Calculated properties

According to OFR2, trigonal Pt₉Ti₂Zr (P3̄m1, No. 164) has a D(E) averaged from about 0.4 eV below to about 0.4 eV above EF of 0.577 states/eV per atom. According to optB88-vdW, bismuth incorporated on the zirconium sublattice (site 1 of 4) in trigonal HfSe₇Te₃Zr₄ (P3m1, No. 156) (with 8.33% bismuth) (remark: doubtful: the average over energy may be far from the value at the Fermi level itself, and can even change the other way) has a D(E) averaged from about 0.4 eV below to about 0.4 eV above EF of 0.237 states/eV per atom.